{"compound": "InGaSc2O6", "space_group": "Cm", "method": "DFT-PBE", "E_f [eV atom⁻¹]": -2.52}
{"compound": "SnSSe", "space_group": "P21/m", "system": "sheet, 1 layer", "method": "PBE+D3(BJ)", "CBM depth below vacuum [eV]": 5.17}
{"compound": "S1 Se1 W1", "space_group": "P3m1, trigonal", "system": "two-dimensional crystal, 4 layers", "method": "vdW-DF-cx", "remark": "doubtful", "IP [eV]": 4.60}
{"compound": "rock-salt HfN", "space_group": "Fm-3m", "method": "DFT-PBE", "average DOS within approximately ±0.4 eV of the Fermi level [states/eV per atom]": 0.293}
{"compound": "BeHg2Zn2Te5", "space_group": "R3m", "method": "DFT-PBE", "lowest zone-center optical phonon frequency (negative if imaginary) [cm⁻¹]": 17.51}
{"compound": "Br1 Cr2 I5", "system": "two-dimensional crystal", "method": "vdW-DF2", "remark": "doubtful", "CBM depth below vacuum [eV]": 4.35}
{"compound": "MoCrAl", "space_group": "I4mm", "method": "PBE+rVV10L", "remark": "doubtful: it includes the strain energy of another functional's geometry", "E_f [eV atom⁻¹]": -0.09}
{"compound": "Pd(111) slab", "system": "11.2 Å film", "method": "DFT-PBEsol", "mean NN distance [Å]": 2.734, "film thickness t from the outermost nuclear positions [Å]": 8.926, "minimum interatomic distance [Å]": 2.730}